According to RPBE ΔSCF on r2SCAN+rVV10 geometries, a surface W atom (bonded to 10 W, and to 3 C of the adsorbate; 0.1 Å above the adsorbate-free surface's top heavy atom) beside intact adsorbed aniline on bare W(110) (coverage 0.88 per nm²) (remark: its lab check passed, but had no case like this) has a binding energy of the W 4f7/2 photoemission line (zero at the Fermi level, calibrated using one measured line) of 31.21 eV and a W 4f7/2 core-level shift with respect to the substrate line of -0.18 eV.
At the r²SCAN level, LiLuSn [P63mc] (r2SCAN structure) shows an average Fermi velocity of 4.73 ×10⁵ m/s.
At the r2SCAN ΔSCF level, As on Si's site next to Zn on Si's site in diamond cubic Si [Fd-3m] (charge -1, atom: Zn with 3 Si at 2.34 Å and 1 As at 2.46 Å, part of the defect) (remark: such values missed their lab check, which had only other elements; one k-point can split like atoms by about 0.3 eV) shows a Zn 2p core-level binding energy shift relative to substitutional Zn on the Si site in charge state -2 of 0.53 eV, a Zn 2p BE shift due to initial-state effects, relative to the Zn-on-Si defect at q = -2 of 0.33 eV and a core-hole screening contribution to the Zn 2p binding-energy shift with respect to substitutional Zn_Si with charge -2 of 0.20 eV.
According to scalar-relativistic r2SCAN, an isolated neutral Mo–Ba atom pair (lowest electronic state found, relative to the separate atoms) (remark: not checked against measurements) has an E_int at R = 2.4 Å of -0.170 eV and an E_int at R = 2.6 Å of -0.482 eV.
At the LDA on r2SCAN geometries level, glide on (110) with slip vector 1/2[1-11] in CuBe [Pm-3m] (remark: not checked against measurements) shows an unstable stacking fault energy γ_usf with relaxation only normal to the slip plane of 782 mJ/m² and a γ-surface energy at the full slip vector, atoms relaxed only perpendicular to the slip plane of 348 mJ/m².
According to r²SCAN, an O atom (of a hydroxyl; neighbours Zn at 2.02 Å (which has 4 O), Zn at 2.08 Å (4 O), Zn at 2.15 Å (4 O); H at 0.973 Å; 0.97 Å from the defect) at interstitial H (charge -1; as a hydroxyl; nearest metals Zn at 2.4 Å, Zn at 2.4 Å, Zn at 2.4 Å, Ga at 2.9 Å and Zn at 2.9 Å) in amorphous Ga-Zn oxide (Ga:Zn = 1:5) (remark: such values missed their lab check; a learned potential made the glass; metals trap two of the electrons, and in HSE06 such forms are almost never as stable as charge +1) has a C_Q(¹⁷O) of -5.60 MHz and an EFG tensor asymmetry of 0.20.
At the r2SCAN+rVV10//rev-vdW-DF2 level, MoCl4(g) + 2 HCHO(g) → Mo(s) + 2 CO(g) + 4 HCl(g) (remark: this method missed its lab check, putting depositions too far uphill) shows a ΔE_rxn (electronic) of 1.75 eV, a free energy change of the reaction at 200 °C, 1 bar of each gas of -0.35 eV, a free energy change of the reaction at 300 °C, 1 bar of each gas of -0.72 eV and a free energy change of the reaction at 400 °C, 1 bar of each gas of -1.10 eV.
At the HSE06-D3(BJ)//r2SCAN+rVV10 level, the etch step (*Ge)2(*GeBr)GeBr → (*Ge)2GeBr2 + *Ge (Br moving from its neighbour; once the site has reacted with 1 Br2) on clean Ge(100)-p(2×2) with buckled dimers (1.28 nm² cell) (remark: r2SCAN+rVV10 missed its lab check on barriers; other bonds change too; the saddle covers only part of the step; the saddle may be that of another motion) shows an activation barrier of 0.96 eV.
At the HSE06 level, a beryllium dopant on a tin site in tetragonal SnO (remark: this method missed its lab check) shows a stable dopant charge state q (the only one) of 0.00 e.
According to r2SCAN+rVV10, Pca2₁ Hf0.5Zr0.5O2 with 6.25% Gd on cation sites, compensated by vacancies on 1.56% of O sites ((111) film at -1% biaxial strain, one quasi-random Hf15Zr15Gd2O63 cell, uniform polarization reversal with oxygen crossing the cation planes, through Pbcm) has an average anion displacement relative to the cations of 0.684 Å and an effective charge per anion over the polarization reversal path of -2.02 e.
At the r2SCAN ΔSCF on HSE06 geometries level, a Si atom (bonded to 4 O at 1.61 to 1.63 Å; 5.2 Å from the defect's centre; 1.4 Å into the amorphous SiO2 from the interface) at interstitial H (charge -1; 0.7 Å into the amorphous SiO2 from the interface) in a stack of SiO2 on strained Si0.75Ge0.25(001) lattice-matched in plane to Si (remark: atoms' shifts narrowly missed their lab check; one small model of the interface; the alloy is an ordered stand-in; the frozen core made Si's shifts 12% too large in test molecules) shows a Si 2p core-level shift (CLS) referenced to the same atom in the defect-free cell of -0.33 eV.
At the RPBE//rev-vdW-DF2 level, the reaction CHOH* → CH* + OH* on Ru/Si-terminated CsCl-type RuSi(110) (remark: not checked against measurements) shows a reaction energy at infinite separation of the adsorbed species of -0.35 eV.
At the r²SCAN level, tungsten in an interstitial position in alpha-BeO (remark: this charge state isn't settled) shows a distance between W and its nearest neighbor O in the +6 charge state of 1.84 Å, a distance between W and its nearest neighbor O in the +5 charge state of 1.81 Å, a distance between W and its nearest neighbor O in the +4 charge state of 1.93 Å, a distance between W and its nearest neighbor O in the +3 charge state of 1.99 Å, a distance between W and its nearest neighbor O in the +2 charge state of 2.04 Å and a distance between W and its nearest neighbor O in the +1 charge state of 2.08 Å.
At the rev-vdW-DF2 level, HF decomposition (HF* → F* + H*) over O-modified Ru(0001) with 9.8 O adatoms per nm² (1.02 nm² cell) (remark: this method missed its lab check on clean surfaces' barriers) shows an intrinsic activation energy of the surface step, from the adsorbed reactant of 0.95 eV, an E_TS − E(separately adsorbed products) of 0.74 eV and a transition-state level on the energy profile, with the gas-phase reactant as zero of 0.49 eV.
At the a collision-limit estimate on ωB97M-V//PBE0-D3(BJ) level, the gas-phase reaction SiF3(NH2) → SiF3 + NH2 (remark: not checked against measurements) shows an upper limit of log10 k∞ (k∞ in s⁻¹) at 200 °C of -37.6, an upper limit of log10 k∞ (k∞ in s⁻¹) at 300 °C of -27.9 and an upper limit of log10 k∞ (k∞ in s⁻¹) at 400 °C of -21.1.
According to HSE06 on r2SCAN geometries, an O atom (bonded to 1 In and 3 Zn; 3.46 Å from the defect) at an O vacancy holding two H (charge 0; as two H on metals; the missing O was bonded to 2 In and 1 Ga; nearest metals Ga at 1.8 Å, In at 2.1 Å, Zn at 3.0 Å, In at 3.2 Å and Zn at 3.4 Å) in amorphous mixed oxide of indium, gallium and zinc in the atomic proportions 5:1:6 (remark: such values missed their lab check; a learned potential made the glass; includes a lasting rearrangement of the glass) has a C_Q(¹⁷O) of 1.94 MHz.